| Compound | Space group | Functional | Maximum local magnetic moment [μB] | Saturation magnetisation μ_0M_s [T] | Absolute DOS spin polarization at EF [%] | Energy of the lowest non-ferromagnetic order relative to the ferromagnetic state [meV per magnetic atom] |
|---|---|---|---|---|---|---|
| Ba10Gd4YCu15O35 | No. 47 | r²SCAN | 6.88 | 0.00 | 0.00 | -66 |